* CuInSiTe4 (I-4, #82): HSE06 calculated bandgap energy 1.93 eV
* Sc4Te3Se (Cmmm), +2.4% uniaxial strain along [100]: r²SCAN DOS near E_F (about ±0.2 eV) 0.618 states/eV per atom, strain energy 2.781 meV per atom, uniaxial normal stress (compression negative) 1.582 GPa
* KTe (Pbam), on the lattice of RbTe: B3LYP calculated bandgap energy 1.86 eV
* Ru3AgCo3 (R3m, #160): PBEsol density 11.05 g/cm3, mean NN distance 2.508 Å, length of lattice vector a 2.615 Å, cell parameter along the c axis 44.74 Å, mean distance d_avg of the 12 nearest atoms from the Ag site 2.743 Å
* Na2LiSbSe4 (I-4, #82): r²SCAN volume per atom 27.6 Å³/atom
* La2S2HF (P-6m2, #187): PBEsol average electron effective mass 0.43 m₀
* D019 Ni3In, -0.8% uniaxial strain along [0001]: r²SCAN average Poisson strain 0.246 %
* C4H4N8O2 (P21/c, #14), +2.4% uniaxial strain along [001]: r²SCAN direction-averaged hole mass m_h (harmonic mean) 4.138 m₀